Simulation summary

With PBEsol+D3(BJ), we obtain for Cd6S3Se2Te (space group Cm, #8) (+1% uniaxial strain parallel to [100]) a computed smallest direct gap of 0.341 eV.
Calculations on SiSn (space group Cm) with PBE0 yield a computed smallest direct gap of 1.139 eV.
With HSE06@PBE, we obtain for MgHg2ZnTe4 (space group Pmm2, #25) a computed smallest direct gap of 1.061 eV.
Calculations on HgZnSSe (space group P3m1) with HSE06+D3(BJ) yield a computed smallest direct gap of 0.838 eV.
Calculations on an atomically thin sheet of GaSnSbS4 with HSEsol yield a computed smallest direct gap of 1.166 eV.
Calculations on KLiSbNbO6 (space group R3, #146) with r²SCAN yield a computed smallest direct gap of 3.427 eV.
Experiment gives unstrained SiC (cubic, F-43m) a smallest direct gap of 6.0 eV (300 K). Calculations on 3C-SiC (space group F-43m) (-3% biaxial strain in the (001) plane) with PBE0@PBE yield a computed smallest direct gap of 6.387 eV.
Calculations on matlockite-type BaFCl (space group P4/nmm, #129) with PBEsol yield a computed smallest direct gap of 5.280 eV.